Computed values

We ran r²SCAN on GaZn₂AgSc₄ (space group R3̄m, no. 166) and found that its shear modulus is 45.4 GPa, its Young modulus is 116 GPa, its ν is 0.27, its theoretical density is 5.36 g/cm³, its bulk modulus (K) is 84.7 GPa and its universal anisotropy index (5G_V/GR + KV/KR − 6) is 1.4.
We ran r²SCAN on Al₂Cu₉Y₃ (space group Immm, no. 71) and found that its shear modulus is 38.9 GPa, its Young modulus is 104 GPa, its ν is 0.34, its theoretical density is 6.64 g/cm³, its bulk modulus (K) is 106 GPa and its universal anisotropy index (5G_V/GR + KV/KR − 6) is 0.27.
We ran r²SCAN on TaHf₃C₂As₂ (space group P3m1, no. 156) and found that its shear modulus is 123 GPa, its Young modulus is 304 GPa, its ν is 0.24, its theoretical density is 12.1 g/cm³, its bulk modulus (K) is 193 GPa and its universal anisotropy index (5G_V/GR + KV/KR − 6) is 0.37.
We ran r²SCAN on Zr6CoPt2 (space group Amm2) and found that its shear modulus is 32.2 GPa, its Young modulus is 89.4 GPa, its ν is 0.39, its theoretical density is 9.34 g/cm³, its bulk modulus (K) is 133 GPa and its universal anisotropy index (5G_V/GR + KV/KR − 6) is 0.13.
When D03 WTa₃ (space group Fm3̄m, no. 225) is calculated with r²SCAN, the shear modulus is 73.6 GPa, the Young modulus is 200 GPa, the ν is 0.36, the theoretical density is 17.4 g/cm³, the bulk modulus (K) is 230 GPa and the universal anisotropy index (5G_V/GR + KV/KR − 6) is 0.00.
We ran r²SCAN on Pt₃Pd₃Ti₂ (space group P6₃/mmc, no. 194) and found that its shear modulus is 104 GPa, its Young modulus is 270 GPa, its ν is 0.30, its theoretical density is 13.9 g/cm³, its bulk modulus (K) is 229 GPa and its universal anisotropy index (5G_V/GR + KV/KR − 6) is 0.12.
When V₅Ge₃B (space group P6₃/mcm, no. 193) is calculated with r²SCAN, the shear modulus is 128 GPa, the Young modulus is 292 GPa, the ν is 0.14, the theoretical density is 7.01 g/cm³, the bulk modulus (K) is 137 GPa and the universal anisotropy index (5G_V/GR + KV/KR − 6) is 0.04.
When Rh₂VCa (space group P4/mmm, no. 123) is calculated with r²SCAN, the shear modulus is 52.0 GPa, the Young modulus is 137 GPa, the ν is 0.32, the theoretical density is 7.44 g/cm³, the bulk modulus (K) is 123 GPa and the universal anisotropy index (5G_V/GR + KV/KR − 6) is 0.12.